* N6 Sc1 Ti4 (Cmcm, No. 63): r²SCAN total magnetic moment per atom 0.00 μB per atom
* Ag1 Al1 Cd1 Te3 (Cm, No. 8): HSE total magnetic moment per atom 0.00 μB per atom